DFT results

According to LDA, LiCu₂Sn (101̄0) in P6₃/mmc (7.3 Å thin film) has an average nearest-neighbor distance ⟨d_NN⟩ of 2.430 angstrom, a distance between the top and bottom atomic planes of the slab of 6.061 angstrom and a minimum distance between any two atoms of 2.377 angstrom.